First-principles data

r²SCAN+rVV10 predicts that a freestanding Hf₀.₅Zr₀.₅O₂ membrane with (112) faces and 8 cation layers, derived from the tetragonal P42/nmc polymorph (indexed with a = 3.6 Å, b = 3.6 Å, c = 5.2 Å, Hf and Zr on alternating planes, each surface with 1 × (2 Cl in place of one O) per 37 Å²) (remark: not checked against measurements; it may have no barrier to the lower form; only metastable; the k-mesh can miss a band edge) has an electron affinity χ referenced to the bulk CBM on the side with the higher vacuum level of 4.50 eV and an electron affinity measured from the bulk E_C to the lower of the two surface vacuum levels of 4.39 eV.
r²SCAN+rVV10 gives a polar o-phase (Pca21) HfO₂ (010) film with 6 layers of metal ions and vacuum on both sides (polar axis along c, 2 O replaced by NH on each surface per 26 Å² cell) (remark: not checked against measurements; sensitive to the arrangement of H; the k-mesh can miss a band edge) an electron affinity from the bulk CBM, averaged over both surfaces of 1.23 eV.
r²SCAN+rVV10 gives an isolated slab with 5 metal-atom layers built from bulk P21/c ZrO₂ in the (111) orientation (HCl adsorbed on both faces, 3 per 49 Å² on each) (remark: not checked against measurements; sensitive to the arrangement of H; the k-mesh can miss a band edge) a χ (mean of both faces) of 4.69 eV and a calculated E_g (counting any surface states) of 3.36 eV.
one-shot HSE06 on r²SCAN+rVV10 orbitals and geometries predicts that the 6-cation-layer unsupported (101) slab of anatase TiO₂ (space group I41/amd) (2×1 supercell, non-passivated, 2 Y_Ti and 1 V_O in each 39 Å² cell, dopants placed in the outermost cation layer) (remark: not checked against measurements; one-shot gaps come out too wide in this compound; the k-mesh can miss a band edge) has an electron affinity χ on the dopant side of 2.97 eV, a far-side electron affinity of 4.24 eV and a calculated E_g (counting any surface states) of 4.15 eV.
one-shot HSE06 on r²SCAN+rVV10 orbitals and geometries predicts that a freestanding rutile-type TiO₂ (P42/mnm) nanosheet with (001) faces and a thickness of 10 cation layers (2×2 periodicity, peroxide formed by adding 3 O to each face per 84 Å² cell) (remark: not checked against measurements; one-shot gaps come out too wide in this compound; the k-mesh can miss a band edge) has an electron affinity from the bulk CBM, averaged over both surfaces of 3.92 eV.